First-principles data

crystal & symmetry & case & functional & result \\
\hline
ordered TiSi$_{0.75}$Ge$_{0.25}$ & Fmmm, No. 69 & - & GGA-PBEsol & density of states within about 0.4 eV of the Fermi level 0.614 states/eV per atom \\
Ag$_2$InGaTe$_4$ & I$\bar{4}$, No. 82 & - & WC & volume 32.1 Å³/atom \\
ordered CdSe$_{0.5}$Te$_{0.5}$(11$\bar{2}$0) slab & P3m1, No. 156 & 11.0 Å thin film & r²SCAN+D3(BJ) & ionization energy 5.66 eV \\
Ga$_3$P$_2$As(11$\bar{2}$0) slab & P3m1, No. 156 & 5.8 Å thin film & LDA & calculated band gap 0.26 eV \\